DFT results

Crystal, Space group, Functional, Lowest optical phonon at the zone centre (negative if imaginary) [cm⁻¹], Electron-phonon coupling constant λ, Electrons' mean free path at 300 K [nm]
YScIrNi, F-43m, PBEsol, 103.2, 0.215, 12.52